Calculated properties

DFT (r2SCAN) run on La2MgIr3Ge4 (P-4m2) finished: shear modulus G = 46.0 GPa, E = 124 GPa, Poisson's ratio (μ) = 0.34, calculated density = 9.98 g/cc, bulk modulus under hydrostatic loading = 130 GPa, universal anisotropy index A^U = 0.40
r2SCAN+U run on Mn2InTaO6 (R3) finished: shear modulus G = 71.4 GPa, E = 189 GPa, Poisson's ratio (μ) = 0.32, calculated density = 6.99 g/cc, bulk modulus under hydrostatic loading = 174 GPa, universal anisotropy index A^U = 0.09
DFT (r2SCAN) run on La2ScSnC (P4/mmm) finished: shear modulus G = 47.5 GPa, E = 118 GPa, Poisson's ratio (μ) = 0.24, calculated density = 5.92 g/cc, bulk modulus under hydrostatic loading = 74.2 GPa, universal anisotropy index A^U = 0.52
DFT (r2SCAN) run on Ba5Mg4Ag (P4/mmm) finished: shear modulus G = 10.9 GPa, E = 27.2 GPa, Poisson's ratio (μ) = 0.25, calculated density = 3.68 g/cc, bulk modulus under hydrostatic loading = 18.0 GPa, universal anisotropy index A^U = 0.79